DFT results

compound; system; functional; remark; result
atomic H on the Al(111) surface; 2.0 H atoms/nm², most stable site; rev-vdW-DF2; -; "vibrational frequency of H in the fixed host (lowest of three modes) 624 cm⁻¹; vibrational frequency of H in the fixed host (middle of three modes) 626 cm⁻¹; vibrational frequency of H in the fixed host (highest of three modes) 779 cm⁻¹"
gaseous IrHF4; -; PBE0-D3(BJ); "spin-orbit coupling is treated only roughly; a ground state's spin is unsure"; energy of the broken-symmetry singlet relative to the triplet 8.1 kJ/mol
the reaction Ni(PF3)4* → Ni(PF3)3* + PF3* on Ni/Si-terminated NiSi(111); -; harmonic transition-state theory on RPBE//rev-vdW-DF2; the reactant is unbound in this method, so this means little; "log10 of the forward rate constant in s⁻¹ (200 °C) -5.0; log10 of the forward rate constant in s⁻¹ (300 °C) -2.1; log10 of the forward rate constant in s⁻¹ (400 °C) -0.1"
pyridine adsorbed on hydroxylated wurtzite ZnO(10-10), with 3.0 terminal OH, 3.0 bridging OH and 3.0 H2O per nm²; coverage 0.75 per nm², intact; rev-vdW-DF2//r²SCAN+rVV10; not checked against measurements; adsorption energy (negative if bound) -0.57 eV